When rhombohedral ordered Sc0.8In0.2N (space group R-3m) (applied [0001]–[1-100] shear of +3.38%) is calculated with PBE, the calculated bandgap is 0.41 eV. We ran mBJ on tetragonal Au2GeS4Zn (space group I-42m) (at the lattice parameters of Au2ZnSnS4) and found that its calculated bandgap is 0.42 eV. We ran PBEsol on tetragonal ordered Cd0.5Zn0.5S (space group P-4m2) (under biaxial strain of -3% in the (001) plane) and found that its calculated bandgap is 1.18 eV. We ran HSE06+SOC on hexagonal NW (space group P63mc) and found that its calculated bandgap is 0.00 eV.